When sodium tin tribromide (Cmc2₁) is calculated with HLE16, the calculated smallest direct gap is 3.415 eV. We ran r²SCAN on Cu2PS4 (I-42m) (remark: without LO-TO splitting) and found that its highest zone-center phonon frequency is 517 cm-1.